orthorhombic Sr3NiO4 (Pmmn) by r²SCAN+U => volume per atom 14.9 Å³ per atom
orthorhombic ZrNiAg2 (Pmmn) by r2SCAN => crystal density 8.91 g cm⁻³, cohesive energy Ec 4.23 eV atom⁻¹, density of states at the Fermi level 0.433 per eV per atom
AuSn5Ge (R3m) by r2SCAN => volume per atom 30.5 Å³ per atom
In2HfO5 (P21/c) by r2SCAN => E_form -2.50 eV atom⁻¹